Simulation summary

delafossite AgScO₂ (No. 166), carriers: electrons by PBEsol, with HSE06's band energies -> share of electron resistivity from LA and TA phonon scattering (nearest 5%) 15 %, DOS effective mass m*d of electrons with HSE06 band energies 0.77 m₀
orthorhombic ytterbium nickel silicide (YbNiSi₂) (No. 63) by r²SCAN -> formation energy -0.76 eV/atom
monoclinic KHI₂ (No. 14) by r²SCANh (remark: without LO-TO splitting) -> top zone-centre optical mode 1515 cm⁻¹
monoclinic scandium titanium nitride (Sc₁₀Ti₄N₁₅) (No. 12), (3 3 2̄)-oriented surface by r²SCAN -> surface energy σ 1.32 J m⁻²
ZnB2O4 (I-4), temperature: 300 by HSE -> κL,c (300 K, BTE, HSE06) 29.41 W/(m K)
rhombohedral neodymium chromium oxide (NdCr₁₉O₄₈) (No. 146) by Boltzmann equation in r²SCAN+U (remark: without scattering by spins) -> κ_lat anisotropy ratio (max/min) at 300 K from BTE calculations using r2SCAN with a Hubbard U correction 1.05, κ_lat along the lowest-conductivity axis (T = 300 K, BTE, r²SCAN+U) 0.75 W/(m K), orientation-averaged phonon thermal conductivity at T = 300 K from r²SCAN+U Boltzmann transport calculations 0.77 W/(m K)
tetragonal tantalum nickel silicide (Ta₄NiSi) (No. 97) by a learned potential, harmonic, on a structure that the potential relaxed and DFT didn't -> frequency of the softest zone-centre optic mode with a machine-learning interatomic potential (negative when imaginary) 96 cm⁻¹, ML-potential frequency of the top Gamma-point phonon excluding the LO shift 411 cm⁻¹, lowest phonon frequency at cell-doubling wavevectors from a machine-learning potential (negative if imaginary) 73 cm⁻¹, wavenumber of the largest imaginary mode from a machine-learned force field (written as negative, 0 if absent) 0 cm⁻¹, highest phonon frequency from a machine-learned interatomic potential 412 cm⁻¹, average phonon frequency from a machine-learning interatomic potential 188 cm⁻¹
ScZrNb2N4 (R-3m) by r²SCAN -> formation energy -1.64 eV/atom
orthorhombic barium copper oxide (Ba₃Cu₂O₆) (No. 65) by HSE06+D3 -> calculated minimum direct band gap 2.02 eV, calculated Eg^SOC 1.89 eV, density ρ 5.92 g/cm3, ΔE vs. competing phases 105 meV atom⁻¹
Sr2ZrN2 (R-3m) by vdW-DF3-opt2 -> formation energy -1.17 eV/atom
tetragonal barium bismuth oxide (Ba₂BiO₄) (No. 139) by r²SCAN -> density ρ 7.07 g/cm3, ΔE vs. competing phases 8 meV atom⁻¹, energy of cohesion 4.74 eV/atom, N(EF) 0.11 per eV per atom
La7AcO8Te2Se2 (Amm2) by r²SCAN+rVV10 -> density ρ 6.69 g/cm3, ΔE vs. competing phases 10 meV atom⁻¹, energy of cohesion 6.71 eV/atom
tetragonal Sc-Ru-Zn-Al compound Sc₄Ru₂ZnAl (No. 123) by r²SCAN -> bulk modulus B0 118 GPa
Mg3In2B2 (R-3m) by r²SCAN -> G 32 GPa, tensile modulus 85 GPa
monoclinic ThCN (No. 12) by r²SCAN -> calculated electronic band gap 1.64 eV
Sr3La2Al2O7(O2)2 (C2/c) by r²SCAN -> magnetic moment per atom 0.00 Bohr magnetons per atom
Hf3TiPt4 (Im-3m) by r²SCAN (remark: the magnetic order is undecided) -> magnetic moment per atom 0.00 Bohr magnetons per atom
Zn2In (P63/mmc), (0001) surface by r²SCAN -> electron work function 4.15 eV
orthorhombic magnesium cadmium antimonide (MgCd₃Sb₈) (No. 21) by r²SCAN+rVV10 -> cell volume per atom 31.3 A^3/atom
rhombohedral LiYVWO₆ (No. 146) by r²SCAN+U -> G 69 GPa, tensile modulus 174 GPa
orthorhombic yttrium aluminum oxide (Y₃AlO₆) (No. 36) by Boltzmann equation in r²SCAN -> ratio of coherence conductivity κc to total lattice thermal conductivity κL at 300 K (BTE with the r2SCAN functional) 8.48 %, mean relative phonon linewidth at 300 K (BTE, r2SCAN) 1.81 %
MgCo(CO3)2 (R-3) by r²SCAN+U -> G 66 GPa, tensile modulus 169 GPa
MgAl3ON3 (Pmn21) by HSE -> calculated electronic band gap 4.56 eV
Sc2ON (P4/nmm) by r²SCAN -> bulk modulus B0 198 GPa